{"formula": "rhombohedral CsSr2O6I", "sg": "R3, #146", "xc": "r²SCAN", "K0 [GPa]": 64}
{"formula": "rhombohedral LaTlSSe", "sg": "R3m, #160", "xc": "SevenNet-0 (machine-learned potential)", "K0 [GPa]": 35}
{"formula": "trigonal FrAgSnCl6", "sg": "P312, #149", "xc": "PBEsol", "K0 [GPa]": 15}
{"formula": "tetragonal SrLa2S2F4", "sg": "I4/mmm, #139", "xc": "SevenNet-l3i5 (machine-learned potential)", "K0 [GPa]": 86}
{"formula": "Nb2CoNi3", "sg": "P63/mmc", "xc": "PBEsol", "K0 [GPa]": 234}
{"formula": "monoclinic Pt2NiCu3", "sg": "C2/m, #12", "xc": "PBEsol", "K0 [GPa]": 220}
{"formula": "BaRuV2O8", "sg": "P-3m1", "xc": "MACE-MPA-0 (machine-learned potential)", "K0 [GPa]": 65}
{"formula": "monoclinic CsNaCdO2", "sg": "C2/c, #15", "xc": "SevenNet-0 (machine-learned potential)", "K0 [GPa]": 41}